{"compound": "gas-phase dissociation GaCl(NMe3) → Ga(NMe3) + Cl", "method": "PBE0-D3(BJ)//ωB97X-D3(BJ)", "remark": "not checked against measurements", "BDE(0 K) [eV]": 4.77}
{"compound": "gas-phase dissociation Ta(O)Me3 → Ta(O)Me2 + CH3", "method": "r²SCAN-D4//ωB97X-D3(BJ)", "remark": "not checked against measurements", "BDE(0 K) [eV]": 3.33}
{"compound": "gas-phase ReOF₄ fragmenting into ReOF₃ and atomic fluorine", "method": "r²SCAN-D4//ωB97X-D3(BJ)", "remark": "not checked against measurements", "BDE(0 K) [eV]": 4.96}
{"compound": "gas-phase SO₂I₂ fragmenting into SOI₂ and atomic oxygen", "method": "B2GP-PLYP-D3(BJ)//ωB97X-D3(BJ)", "remark": "not checked against measurements", "BDE(0 K) [eV]": 3.90}
{"compound": "the gas-phase dissociation InH(OtBu) → In(OtBu) + H", "method": "PBE0-D3(BJ)//ωB97X-D3(BJ)", "remark": "not checked against measurements", "BDE(0 K) [eV]": 0.89}
{"compound": "the gas-phase dissociation InMe2(Me-amd) → InMe(Me-amd) + CH3", "system": "Me-amd: N,N'-dimethylacetamidinato", "method": "r²SCAN-D4//ωB97X-D3(BJ)", "remark": "not checked against measurements", "BDE(0 K) [eV]": 2.49}
{"compound": "gas-phase dissociation MoO2Cl2(NHMe2) → MoOCl2(NHMe2) + O", "method": "B2GP-PLYP-D3(BJ)//ωB97X-D3(BJ)", "remark": "not checked against measurements; a ground state's spin is unsure", "BDE(0 K) [eV]": 5.99}
{"compound": "cleavage of the RuF(CO)₂–CO bond in gas-phase RuF(CO)₃", "method": "PBE0-D3(BJ)//ωB97X-D3(BJ)", "remark": "not checked against measurements", "BDE(0 K) [eV]": 1.14}
{"compound": "the gas-phase dissociation AlH2(OiPr) → AlH2 + OiPr", "method": "ωB97M-V//ωB97X-D3(BJ)", "remark": "not checked against measurements", "BDE(0 K) [eV]": 5.04}
{"compound": "gas-phase GeHBr fragmenting into GeBr and atomic hydrogen", "method": "CCSD(T)//ωB97X-D3(BJ)", "remark": "not checked against measurements", "BDE(0 K) [eV]": 2.78}
{"compound": "the gas-phase dissociation SiH2ClBr → SiH2Cl + Br", "method": "r²SCAN-D4//ωB97X-D3(BJ)", "remark": "not checked against measurements", "BDE(0 K) [eV]": 3.90}
{"compound": "the gas-phase dissociation CF3OCH3 → CH3OCF2 + F", "system": "parent molecule: methyl trifluoromethyl ether", "method": "r²SCAN-D4//ωB97X-D3(BJ)", "remark": "not checked against measurements", "BDE(0 K) [eV]": 5.31}
{"compound": "Rh(NH₂)(g) dissociating to Rh(g) and NH₂(g)", "method": "CCSD(T)//ωB97X-D3(BJ)", "remark": "not checked against measurements; a ground state's spin is unsure; an atom's spin-orbit lowering may be too small", "BDE(0 K) [eV]": 2.54}
{"compound": "gas-phase dissociation SnH2(NMe2) → SnH2 + NMe2", "method": "ωB97M-V//ωB97X-D3(BJ)", "remark": "not checked against measurements", "BDE(0 K) [eV]": 1.55}
{"compound": "the gas-phase dissociation GeHCl → GeCl + H", "method": "ωB97M-V//ωB97X-D3(BJ)", "remark": "not checked against measurements", "BDE(0 K) [eV]": 2.77}
{"compound": "the gas-phase dissociation GeMe3(StBu) → GeMe2(StBu) + CH3", "method": "PBE0-D3(BJ)//ωB97X-D3(BJ)", "remark": "not checked against measurements", "BDE(0 K) [eV]": 3.18}